NiSe6IBr (space group P1) / HSE06 (remark: doubtful: it includes the strain energy of another functional's geometry) / energy of mixing from NiSe6Br2 and NiSe6I2 in the P-1 structure 1.796 meV/atom